Within WC, iron at the niobium position in strontium aluminum niobate in Fm-3m (1/4 substitution) (remark: doubtful: it includes the strain energy of another functional's geometry) is found to have a substitution energy of 6.54 eV.
Within AM05, the (10-10) face of TaCrAlC in P63mc (10.3 Å thick) (remark: doubtful: it includes the strain energy of another functional's geometry) is found to have a surface energy of 3.33 J/m².